{"compound": "AgPt", "space_group": "P4/mmm, no. 123", "method": "PET-MAD-S 1.6 (machine-learned potential)", "remark": "doubtful: the cell and its end members may not have kept one structure", "ΔH_mix from the Fm-3m end members Pt and Ag [meV/atom]": 36.01}
{"compound": "L12 AgPt3", "space_group": "Pm-3m, no. 221", "method": "PET-MAD-S 1.6 (machine-learned potential)", "ΔH_mix from the Fm-3m end members Pt and Ag [meV/atom]": 10.32}